Calculated properties

silicon (100) (clean p(2×2) asymmetric-dimer starting surface, HCl uptake 3.4 nm⁻²), recoil ejection of Cl from the surface, outward normal impulse on an outermost chlorine atom bound to 1 surface silicon atom, 1.18 nm² simulation cell at 0 K by r2SCAN+rVV10 on r2SCAN geometries (remark: the same calculation in r2SCAN missed its lab check on differences between elements' cohesive energies) → energy cost of removing a neutral chlorine atom with all atomic positions fixed 4.22 eV